Calculated properties

rhombohedral AgBiSe2 (R-3m), at 3 GPa by r2SCAN -> onset of strong absorption (10 per μm) 1.620 eV, reflectance at 589 nm 59.62 %, refractive index at 589 nm 6.935, extinction coefficient at 589 nm 2.396, refractive index at 193 nm 1.039, extinction coefficient at 193 nm 1.544
Ti6RuPd (Pm-3) by HSE12s (remark: without LO-TO splitting) -> top optical phonon 313 cm-1